Calculated properties

With r2SCAN+rVV10, we obtain for (C<sub>8</sub>H<sub>14</sub>N<sub>2</sub>)Br<sub>2</sub> (P-1) a vibrational free energy (50 K) of 231 meV/atom, a vibrational free energy (100 K) of 230 meV/atom, a vibrational free energy (200 K) of 223 meV/atom, a vibrational free energy (298 K) of 214 meV/atom, a vibrational free energy (600 K) of 167 meV/atom and a vibrational free energy (1000 K) of 71 meV/atom.
With r2SCAN+U, we obtain for CrSnRuO<sub>6</sub> (P4<sub>2</sub>nm) (remark: may be too low, without LO-TO splitting) a highest phonon frequency of 767 cm-1.